PtCu4 in I4/mmm, (101) surface, 10.8 Å film
functional: HSE06
density of states within about 0.2 eV of the Fermi level: 0.252 states/eV per atom

Ag$_2$Br$_6$Mo in R$\bar{3}$, isolated sheet, 2-layer stack
functional: LDA
density of states within about 0.2 eV of the Fermi level: 0.562 states/eV per atom
spin polarisation near the Fermi level: 99.49 %
largest spin moment on one atom: 1.683 μB